Calculated properties

We ran r2SCAN shifted to the HSE06 gap on F₆HgRb₂Zn (Fm3̄m) and found that its energy at which direct absorption first reaches 10 per micrometre is 5.91 eV, its α_dir(589 nm) is 0.00 per μm and its ideal PCE at 0.5 μm absorber thickness (direct transitions only) is 0.0 %.

When AgScSe₂ (Cm) is calculated with r2SCAN shifted to the HSE06 gap, the calculated absorption edge offset above Eg is 0.90 eV, the energy at which direct absorption first reaches 10 per micrometre is 2.56 eV, the α_dir(589 nm) is 0.00 per μm and the ideal PCE at 0.5 μm absorber thickness (direct transitions only) is 9.2 %.

We ran r2SCAN+rVV10 on AuSe₂Y (Pmn2₁) and found that its electron DOS mass mde is 0.64 mₑ, its CB effective density of states at room temperature is 1.3e+19 cm^-3, its energy separation between the two lowest conduction bands is 0.00 eV, its mh is 0.65 mₑ, its m*_DOS,h is 1.6 mₑ and its valence band effective density of states Nv at room temperature is 5.1e+19 cm^-3.

We ran r2SCAN+rVV10 shifted to the HSE06 gap on Br₄LiNp (Imma) and found that its refractive index along the a axis at 589 nm is 1.82, its refractive index nb at 589 nm is 1.92 and its RI at 589 nm (along c) is 1.89.